crystal  system  theory  remark  result
rhombohedral NaNO3(10-11) deposited on pyroxene-type BiGaO3(001)  -  r²SCAN+rVV10  -  work of separation 0.54 J/m²; shortest distance across 2.15 Å; interface dipole -1.22 eV
Cu(001) in contact with HfO2(100) (polar orthorhombic hafnia type)  -  r²SCAN+rVV10  -  spacing 1.75 Å
interstitial F at the type-A NiSi2(111)/Si(111) interface  1.95×10¹⁴ per cm²  hybrid DFT (HSE06)  another sort of site lies lower; a nearly equal site gives another shift; this method puts another site lower; a lone dopant may differ; an idealized interface; the same calculation in r2SCAN failed its lab check  energy relative to the main interface site (as an interstitial, in the interior of Si) 0.39 eV; energy relative to the main interface site (as an interstitial, in the interface) -0.10 eV; energy relative to the main interface site (in place of Si, in the first atomic layer of NiSi2) -0.08 eV; energy relative to the main interface site (as an interstitial, in the interior of NiSi2) 1.56 eV
W(110) in contact with BN(0001) (layered boron nitride type)  -  r²SCAN+rVV10  -  spacing 1.98 Å